Mo4As5P (space group #8)
functional: hybrid DFT (HSE06)
remark: doubtful: it includes the strain energy of another functional's geometry
formation energy: -0.30 eV/atom

Ag4GaSn (space group #12), neutral gallium monovacancy (VGa), 24-atom cell
functional: DFT (r2SCAN)
average DOS within approximately ±0.4 eV of the Fermi level: 0.296 states/eV per atom

SnPbGe6Se6Te2 (space group Pm)
functional: DFT-PBEsol
mixing energy relative to SnGe3Se3Te and PbGe3Se3Te in the R3m structure: 0.223 meV/atom

LaPtPdIn (space group P-6m2), (11-20) surface, 9.2 Å film
functional: DFT-PBEsol
work function φ: 3.67 eV

K4Ag2SbBi (space group #38)
functional: DFT-PBEsol
static εr: 12.8

La2Pt3GaSi4 (space group P-4m2), neutral Si vacancy (site 2 of 3), 30-atom cell
functional: hybrid DFT (HSE06)
average DOS within approximately ±0.4 eV of the Fermi level: 0.307 states/eV per atom

Hf5Ti2C7 (space group #2), tantalum on the hafnium site (TaHf) (site 3 of 3), 1 in 10
functional: DFT (r2SCAN)
substitution energy: 0.28 eV

Zr2TiSe6 (space group #164), neutral selenium monovacancy (VSe) (site 3 of 3), 36-atom cell, from the pure elements
functional: DFT (LDA)
remark: doubtful: it includes the strain energy of another functional's geometry
defect formation enthalpy ΔHf: 3.41 eV

PtRhNiAl3 (space group #139)
functional: hybrid DFT (HSE06)
average DOS within approximately ±0.4 eV of the Fermi level: 0.269 states/eV per atom
isotropic shear modulus μ (Hill approximation): 84.93 GPa
modulus of elasticity (Hill average): 222.8 GPa
Poisson's ratio (Voigt–Reuss–Hill average): 0.312
longitudinal wave speed cL in a polycrystal: 5.786 km/s
aggregate shear-wave velocity VS: 3.025 km/s

HfSc2MnRu2 (space group #139)
functional: DFT-PBEsol
volume: 16.1 A^3/atom

YGaI (space group #164)
functional: HSE06+D3(BJ)
theoretical bandgap energy: 0.00 eV

ScNbP (space group Pnma), (110) surface, 9.4 Å film
functional: optPBE-vdW
work function φ: 3.77 eV

Zr6MnIn2 (space group #189)
functional: PET-OMat-S (machine-learned potential)
isotropic shear modulus μ (Hill approximation): 41.22 GPa
modulus of elasticity (Hill average): 107.5 GPa
elastic stiffness constant C11: 144.0 GPa
elastic stiffness constant C12: 68.01 GPa
elastic stiffness constant C13: 67.64 GPa
elastic stiffness constant C33: 130.7 GPa

Ti6CoRu7Al2 (space group #5)
functional: hybrid DFT (HSE06)
volume: 13.8 A^3/atom

Zr2Ti3RuN6 (space group C2/m), (010) surface, 9.2 Å film
functional: SG4
work function φ: 2.97 eV

Ni2AlP(010) surface (space group #14), 10.9 Å film
functional: r²SCAN+rVV10
work function φ: 4.83 eV